Calculated properties

Formula	System	Theory	Hirshfeld charge on the Ir in the product [e]
gas-phase reaction of Ir(acac)(cod) with CH$_{3}$CH$_{2}$I to give Ir(C$_{2}$H$_{5}$)(acac)(cod)I	acac: acetylacetonate, cod: 1,5-cyclooctadiene	ωB97X-D3(BJ)	0.31